Within PBEsol, layered hexagonal (held flat) GaN with Mg on 8.33% of the cation sites and Ta on 4.17% of the cation sites (stress-free, one quasi-random Ga42Mg4Ta2N48 cell) (remark: not checked against measurements) is found to have a lattice constant a of 3.341 Å and a lattice constant c of 4.676 Å.

Within PBEsol on r2SCAN geometries, Be on Si's site in Pd2Si (P-62m) (the lowest of the inequivalent sites, rich limits set by the pure elements or spontaneous vacancies, ignoring other compounds) (remark: not checked against measurements) is found to have a solution energy (Pd-rich, Be from bulk Be) of -1.34 eV and a solution energy (Si-rich, Be from bulk Be) of 0.95 eV.

the gas-phase reaction of IrCl(CO)3 with SiH2Cl2 giving the oxidative-addition product IrH(SiHCl2)Cl(CO)3 was studied in transition-state theory with Eckart tunneling on PBE0-D3(BJ)//ωB97X-D3(BJ) (remark: the same calculation in ωB97M-V missed its lab check on rates; may be far slower at low pressure), where its log10 of the rate constant in cm³ molecule⁻¹ s⁻¹ (100 °C, high-pressure limit) equals -16.7, its log10 of the rate constant in cm³ molecule⁻¹ s⁻¹ (200 °C, high-pressure limit) equals -16.4, its log10 of the rate constant in cm³ molecule⁻¹ s⁻¹ (300 °C, high-pressure limit) equals -16.2 and its log10 of the rate constant in cm³ molecule⁻¹ s⁻¹ (400 °C, high-pressure limit) equals -16.0.

the gas-phase insertion Ti(N(CH3)2)2Cl2 + SiF2 → Ti(N(CH3)2)2(SiClF2)Cl was studied in ωB97M-V//ωB97X-D3(BJ), where its Eckart tunneling factor at the highest transition state (100 °C) equals 1, its Eckart tunneling factor at the highest transition state (200 °C) equals 1, its Eckart tunneling factor at the highest transition state (300 °C) equals 1 and its Eckart tunneling factor at the highest transition state (400 °C) equals 1.